ClLaPt in No. 166; r2SCAN with spin–orbit coupling; spin-splitting energy ΔE (VB): 0.00 meV; valence-band spin-splitting coefficient α: 0.00 eV Å; CB spin splitting: 0.00 meV; spin-splitting parameter α of the conduction band: 0.00 eV Å
AgO₇Se₂Ta in No. 63; r2SCAN with spin–orbit coupling; spin-splitting energy ΔE (VB): 0.00 meV; valence-band spin-splitting coefficient α: 0.00 eV Å; CB spin splitting: 0.00 meV; spin-splitting parameter α of the conduction band: 0.00 eV Å
CaS₃Sn in No. 148; r2SCAN with spin–orbit coupling; spin-splitting energy ΔE (VB): 0.00 meV; valence-band spin-splitting coefficient α: 0.00 eV Å; CB spin splitting: 0.00 meV; spin-splitting parameter α of the conduction band: 0.00 eV Å
C₁₃H₂₁NO₂ in No. 2; r2SCAN with spin–orbit coupling; spin-splitting energy ΔE (VB): 0.00 meV; valence-band spin-splitting coefficient α: 0.00 eV Å; CB spin splitting: 0.00 meV; spin-splitting parameter α of the conduction band: 0.00 eV Å
CsPaOBr4 in C2/m; r2SCAN with spin–orbit coupling; spin-splitting energy ΔE (VB): 0.00 meV; valence-band spin-splitting coefficient α: 0.00 eV Å; CB spin splitting: 0.00 meV; spin-splitting parameter α of the conduction band: 0.00 eV Å
TlCa2AcSe4 in P2/m; r2SCAN with spin–orbit coupling; spin-splitting energy ΔE (VB): 0.00 meV; valence-band spin-splitting coefficient α: 0.00 eV Å; CB spin splitting: 0.00 meV; spin-splitting parameter α of the conduction band: 0.00 eV Å
KNb₅O₁₃ in No. 57; r2SCAN with spin–orbit coupling; spin-splitting energy ΔE (VB): 0.00 meV; valence-band spin-splitting coefficient α: 0.00 eV Å; CB spin splitting: 0.00 meV; spin-splitting parameter α of the conduction band: 0.00 eV Å
C14H20Cl2N2Na2O7S2 in C2; r2SCAN with spin–orbit coupling; spin-splitting energy ΔE (VB): 1 meV; CB spin splitting: 0.00 meV